formula & theory & remark & result \\
\hline
film of cubic BAs (110) on orthorhombic LaLuO$_{3}$ (100) & r2SCAN+rVV10 & - & work of separation 1.78 J/m²; shortest distance across 1.44 Å; interface dipole 2.43 eV \\
film of cubic HfC (100) on cubic ErAuSn (100) & r2SCAN+rVV10 & this method failed a lab check: work of separation & work of separation 1.32 J/m² \\
Pmn21 WTe2(001) on P63mc AlN(11-20), fit 3 & r2SCAN+rVV10 & this method failed a lab check: work of separation & work of separation 0.346 J/m² \\
film of cubic BN (100) on rhombohedral NaErS$_{2}$ (10-14) & r2SCAN+rVV10 & - & work of separation 0.949 J/m²; shortest distance across 1.93 Å; interface dipole 0.759 eV \\
Nb (110)/HfN (001) & r2SCAN+rVV10 & - & work of separation 3.18 J/m²; work of adhesion (at most twice the metal's surface energy) 3.18 J/m²; contact angle 73.6 degrees; spacing 2.23 Å \\
film of M'-type GdTaO$_{4}$ (001) on hexagonal ZnO (11-20) & r2SCAN+rVV10 & - & work of separation 2.03 J/m²; shortest distance across 1.93 Å; interface dipole 0.715 eV \\
film of orthorhombic CsCuO (110) on hexagonal WSe$_{2}$ (0001) & r2SCAN+rVV10 & - & work of separation 0.253 J/m²; shortest distance across 3.70 Å; interface dipole -1.95 eV \\
film of cubic TiN (100) on cubic GaN (100) & r2SCAN+rVV10 & this method failed a lab check: work of separation & work of separation 3.23 J/m² \\
film of tetragonal BaTiO$_{3}$ (110) on cubic ZnAl$_{2}$O$_{4}$ (110), lattice match 2 & r2SCAN+rVV10 & - & work of separation 2.79 J/m²; shortest distance across 1.82 Å; interface dipole -1.37 eV \\
film of monoclinic SrBi$_{2}$O$_{4}$ (100) on cubic ZrO$_{2}$ (110) & r2SCAN+rVV10 & - & work of separation 0.906 J/m²; shortest distance across 2.21 Å; interface dipole -0.947 eV \\
film of orthorhombic YGe (111) on rhombohedral Ba$_{3}$Nb$_{2}$O$_{8}$ (01-15) & r2SCAN+rVV10 & this method failed a lab check: work of separation & work of separation 1.34 J/m² \\
film of trigonal La$_{2}$O$_{3}$ (0001) on tetragonal ZnCN$_{2}$ (110) & r2SCAN+rVV10 & - & work of separation 0.796 J/m²; shortest distance across 1.95 Å; interface dipole -0.734 eV \\